PET-OMat-S (machine-learned potential) predicts that the neutral copper vacancy (site 1 of 2) in Ag3AlCu2 (space group P3m1, #156) (24-atom supercell, elemental reference states) has a formation energy of 0.80 eV.

r2SCAN gives the (11-20) surface of Zr2Nb2C3 (space group R-3m) (4.8 Å film) a workfunction of 3.41 eV.

LDA gives the neutral cesium vacancy in CsH6AsC2Se2 (space group C2/c, #15) (48-atom supercell, elemental reference states) (remark: doubtful: it includes the strain energy of another functional's geometry) a formation energy of 4.08 eV.

r2SCAN gives strontium replacing lanthanum (next to 4 Al and 4 Mg) in Al2La3Mg (space group P-3m1, #164) (1 out of 18) a substitution energy of 0.51 eV.